{"compound": "SbFeO2F2", "space_group": "C2/c", "system": "Ge substituting for Sb, 1 in 6", "method": "DFT (r2SCAN)", "cell length a [Å]": 11.97, "b-axis length [Å]": 5.024, "c lattice constant [Å]": 5.452, "mean distance between the dopant and its 4 nearest neighbours [Å]": 1.792, "volumetric strain based on volume per atom [%]": 0.864}
{"compound": "Pt4Cu5Al", "space_group": "P-1, no. 2", "method": "hybrid DFT (HSE06)", "electronic density of states near the Fermi level (within about 0.2 eV) [states/eV per atom]": 0.233}
{"compound": "BeCdSe2(010) surface", "space_group": "Pmc2_1, no. 26", "system": "13.9-Å-thick slab", "method": "r2SCAN+D3(BJ)-ATM", "specific surface energy [J/m²]": 0.55}
{"compound": "RbMnO4(001) surface", "space_group": "Pnma, no. 62", "system": "7.6-Å-thick slab", "method": "hybrid DFT (HSE06)", "specific surface energy [J/m²]": 0.09}
{"compound": "MgHfZrZn", "space_group": "P4mm", "system": "Ta substituting for Hf, 1 in 8", "method": "BEEF-vdW", "electronic density of states near the Fermi level (within about 0.4 eV) [states/eV per atom]": 0.741}
{"compound": "Ta5Mo2", "system": "(0001) film, about 13 Å thick ({111} on the underlying cubic axes), with Nb for the outermost Ta", "method": "vdW-DF-C09", "electronic density of states near the Fermi level (within about 0.2 eV) [states/eV per atom]": 1.073}
{"compound": "TaSn3S7Se", "space_group": "P3m1", "system": "Sb substituting for Ta, 1 in 4", "method": "TM", "remark": "doubtful: it includes the strain energy of another functional's geometry", "energy of substitution [eV]": 1.52}
{"compound": "La2Cu3AuAs4", "space_group": "C222, no. 21", "system": "Zn substitutional on Cu (ZnCu) (4-fold site), 1/9 substitution", "method": "r2SCAN+rVV10", "electronic density of states near the Fermi level (within about 0.4 eV) [states/eV per atom]": 0.241}